Crystal; Symmetry; Method; Electronic permittivity by r2SCAN
InVO4; C2/m, No. 12; DFT (r2SCAN); 5.17
orthorhombic CaPbO3; -; DFT (r2SCAN); 5.42
W2O5I2; C2/c, No. 15; DFT (r2SCAN); 10.04
GeS2; I-42d, No. 122; DFT (r2SCAN); 4.89
Zn2Ti3O8; P3; DFT (r2SCAN); 3.83
CaCo2O4; P4_122, No. 91; DFT (r2SCAN); 6.49
NaNbO3; C2/c, No. 15; DFT (r2SCAN); 3.30
Rb2GeF6; P4_2/mnm, No. 136; DFT (r2SCAN); 1.69
MgAl2Se4; R-3m, No. 166; DFT (r2SCAN); 5.07
Mg4Nb2O9; P-3c1; DFT (r2SCAN); 3.80
wurtzite MgTe; P6_3mc, No. 186; DFT (r2SCAN); 4.96
Ga3VO7; R3m, No. 160; DFT (r2SCAN); 3.88